DFT results

Calculations on Pb substituting for Pd (site 1 of 2) in D022 VPd3 in I4/mmm (1 in 24) with r²SCAN yield an electronic density of states near the Fermi level (within about 0.4 eV) of 0.833 states/eV per atom, a spin polarisation of the electronic states near the Fermi level of 38.64 %, a total magnetic moment per cell of 12.07 μ_B and a largest local magnetic moment (spin contribution) of 1.745 μ_B.

Calculations on S substituting for N (site 3 of 4) in Ta3Nb4C3N4 in P3m1 (25% S) with LAK yield an electronic density of states near the Fermi level (within about 0.4 eV) of 0.389 states/eV per atom.

Calculations on Cd substituting for In in Rh2PtIn in I4/mmm (1 in 8) with r²SCAN yield an electronic density of states near the Fermi level (within about 0.4 eV) of 1.058 states/eV per atom.

With PBEsol, we obtain for a neutral platinum vacancy (V_Pt) in La₃Pt₂NiZn₃ in P6̄2m, no. 189 (27-atom cell) an electronic density of states near the Fermi level (within about 0.4 eV) of 0.699 states/eV per atom.

With PBEsol, we obtain for a neutral Ir-on-Rh antisite (next to 2 Fe, 8 Ir and 2 Rh) in Fe2Ir5Rh5 in P-1 (36-atom cell) (remark: not the ground state) an electronic density of states near the Fermi level (within about 0.4 eV) of 1.143 states/eV per atom, a spin polarisation of the electronic states near the Fermi level of 4.46 %, a total magnetic moment per cell of 12.84 μ_B and a largest local magnetic moment (spin contribution) of 2.418 μ_B.

Calculations on Hf₆NiPd₅Ga₆ in P6̄, no. 174 (close pair) with TM yield an electronic density of states near the Fermi level (within about 0.4 eV) of 0.431 states/eV per atom.

With r²SCAN, we obtain for Ag₂SnGeTe₄ in Fmm2, no. 42 an electronic density of states near the Fermi level (within about 0.4 eV) of 0.150 states/eV per atom.

With r²SCAN+D3(BJ), we obtain for Ca₄Zr₃TaN₈ in R3̄m, no. 166 an electronic density of states near the Fermi level (within about 0.4 eV) of 0.129 states/eV per atom.